First-principles data

* NpNaRb$_{2}$Se$_{4}$ (P2/m), 237Np Mössbauer spectrum: r²SCAN+rVV10 isomer shift against NpAl2 (Np) -11 mm/s
* NpOBr2 (Cm), 237Np Mössbauer spectrum: r²SCAN+rVV10 isomer shift against NpAl2 (Np) 1 mm/s
* NpHgAg$_{2}$O$_{6}$ (P$\bar{1}$), 237Np Mössbauer spectrum: r2SCAN meta-GGA isomer shift against NpAl2 (Np) -73 mm/s
* Np$_{2}$Rb$_{5}$F$_{12}$ (P$\bar{1}$), 237Np Mössbauer spectrum: r2SCAN meta-GGA isomer shift against NpAl2 (Np) 15 mm/s
* NpK$_{2}$Br$_{6}$ (P$\bar{3}$1m), 237Np Mössbauer spectrum: r²SCAN+rVV10 isomer shift against NpAl2 (Np) -2 mm/s
* NpNa$_{3}$Cl$_{6}$ (R$\bar{3}$), 237Np Mössbauer spectrum: r2SCAN meta-GGA isomer shift against NpAl2 (Np) 30 mm/s
* Ca4Ce3NpN8 (R-3m), 237Np Mössbauer spectrum: r2SCAN meta-GGA isomer shift against NpAl2 (Np) -12 mm/s
* Np$_{2}$LiCl$_{11}$ (Ibam), 237Np Mössbauer spectrum: r²SCAN+rVV10 isomer shift against NpAl2 (Np) -26 mm/s
* Sr3Ce3NpN8 (R-3m), 237Np Mössbauer spectrum: r2SCAN meta-GGA isomer shift against NpAl2 (Np) -51 mm/s
* NpDy$_{3}$Rb$_{3}$S$_{8}$ (R$\bar{3}$m), 237Np Mössbauer spectrum: r²SCAN+rVV10 isomer shift against NpAl2 (Np) -5 mm/s
* NpInNa$_{2}$Se$_{4}$ (P2/m), 237Np Mössbauer spectrum: r²SCAN+rVV10 isomer shift against NpAl2 (Np) 18 mm/s
* NpU$_{2}$Na$_{3}$N$_{6}$ (C2/m), 237Np Mössbauer spectrum: r2SCAN meta-GGA isomer shift against NpAl2 (Np) -19 mm/s
* CsPb2NpCl8 (P-1), 237Np Mössbauer spectrum: r2SCAN meta-GGA isomer shift against NpAl2 (Np) 30 mm/s
* NpCdCsSe$_{3}$ (Cmcm), 237Np Mössbauer spectrum: r²SCAN+rVV10 isomer shift against NpAl2 (Np) 25 mm/s
* NpCdBi$_{2}$O$_{8}$ (Cmmm), 237Np Mössbauer spectrum: r2SCAN meta-GGA isomer shift against NpAl2 (Np) -59 mm/s
* NpSiH (Cmcm), 237Np Mössbauer spectrum: r2SCAN meta-GGA isomer shift against NpAl2 (Np) 14 mm/s
* NpHgCs$_{2}$Cl$_{6}$ (Pmmn), 237Np Mössbauer spectrum: r²SCAN+rVV10 isomer shift against NpAl2 (Np) -6 mm/s
* YNpO$_{6}$H$_{2}$ (P$\bar{1}$), 237Np Mössbauer spectrum: r2SCAN meta-GGA isomer shift against NpAl2 (Np) -81 mm/s, quadrupole coupling (Np) -125.08 mm/s, field gradient Vzz (Np) -63.9 ×10²¹ V/m², field gradient's asymmetry (Np) 0.38
* CaCd2NpO6 (R3), 237Np Mössbauer spectrum: r2SCAN meta-GGA isomer shift against NpAl2 (Np) -62 mm/s
* NpSrAs$_{2}$ (R$\bar{3}$m), 237Np Mössbauer spectrum: r²SCAN+rVV10 isomer shift against NpAl2 (Np) 5 mm/s
* NpO2F2 (R-3m), 237Np Mössbauer spectrum: r²SCAN+rVV10 isomer shift against NpAl2 (Np) -39 mm/s
* NpCs$_{2}$Br$_{5}$Cl (I4mm), 237Np Mössbauer spectrum: r2SCAN meta-GGA isomer shift against NpAl2 (Np) -3 mm/s
* NpFeBaO$_{5}$ (C2/c), 237Np Mössbauer spectrum: r2SCAN meta-GGA isomer shift against NpAl2 (Np) -58 mm/s
* HgNp2Cl6 (C2/m), 237Np Mössbauer spectrum: r²SCAN+rVV10 isomer shift against NpAl2 (Np) 29 mm/s
* NpK$_{2}$Cl$_{6}$ (C2/m), 237Np Mössbauer spectrum: r2SCAN meta-GGA isomer shift against NpAl2 (Np) -6 mm/s
* BaPdNp2S4 (Cmcm), 237Np Mössbauer spectrum: r2SCAN meta-GGA isomer shift against NpAl2 (Np) 26 mm/s
* NpOCl$_{2}$ (Immm), 237Np Mössbauer spectrum: r²SCAN+rVV10 isomer shift against NpAl2 (Np) -2 mm/s
* NpAg$_{2}$I$_{8}$ (C2/m), 237Np Mössbauer spectrum: r²SCAN+rVV10 isomer shift against NpAl2 (Np) 4 mm/s
* SnNpBa$_{2}$S$_{6}$ (P2$_{1}$/c), 237Np Mössbauer spectrum: r²SCAN+rVV10 isomer shift against NpAl2 (Np) -5 mm/s
* NpTlSe$_{2}$F (P2$_{1}$/m), 237Np Mössbauer spectrum: r²SCAN+rVV10 isomer shift against NpAl2 (Np) -3 mm/s
* LiAgNpCl6 (lithium silver neptunium chloride) (P-31c, No. 163), Mössbauer signal from 237Np nuclei: r2SCAN meta-GGA isomer shift against NpAl2 (Np) -4 mm/s
* SnNpBr$_{6}$ (P$\bar{3}$1c), 237Np Mössbauer spectrum: r2SCAN meta-GGA isomer shift against NpAl2 (Np) 0.00 mm/s